Computed values

Compound; Space group; Theory; Result
monoclinic PtSe2O5; No. 15; r²SCAN+rVV10; 46 component of the elastic stiffness tensor in Voigt notation -0.2 GPa
tetragonal Mg6AuZn; No. 139; DFT (r2SCAN); "11 component of the elastic stiffness tensor in Voigt notation 99.3 GPa; 12 component of the elastic stiffness tensor in Voigt notation 14.9 GPa; 13 component of the elastic stiffness tensor in Voigt notation 47.7 GPa; 33 component of the elastic stiffness tensor in Voigt notation 39.3 GPa; 44 component of the elastic stiffness tensor in Voigt notation 41.8 GPa; 66 component of the elastic stiffness tensor in Voigt notation 13.4 GPa"